Calculated properties

amorphous PbO-ZrO2-Al2O3 (40 mol% ZrO2 and 17.6 mol% Al2O3, balance PbO) by r²SCAN+rVV10 (remark: a learned potential made the glass) → average Al Born effective charge Z* 2.87 e, average O Born effective charge Z* -2.42 e, average Pb Born effective charge Z* 2.94 e, average Zr Born effective charge Z* 4.90 e